First-principles data

We ran SOGGA on PbCd3Se4 (I-42m) and found that its mean electron mass is 0.56 m_e.
We ran rev-vdW-DF2 on a sheet of ordered Zr0.5Ti0.5S2 (P2/m) (2 layers) and found that its mean electron mass is 0.45 m_e.